First-principles data

Mg₃Sr [Fm3̄m, No. 225]; GGA-PBEsol; crystallographic density D_x 2.420 g/cm3; mean nearest-neighbour (NN) spacing 3.295 Å; cell parameter a 7.609 Å; ⟨d_NN⟩ (Sr site, 8-fold coordination) 3.295 Å
AgAlSe₂ [R3̄m, No. 166]; r²SCAN; lowest q = 0 optical phonon frequency ν_opt (minus sign if imaginary) 45.98 cm⁻¹
L12 PtPd₃, ε_biax = -3% in the (001) plane, all other strains zero; GGA-PBEsol; lowest q = 0 optical phonon frequency ν_opt (minus sign if imaginary) 153.4 cm⁻¹
CaLaCu [Cmcm, No. 63]; HSE12; calculated E_gap 0.0 eV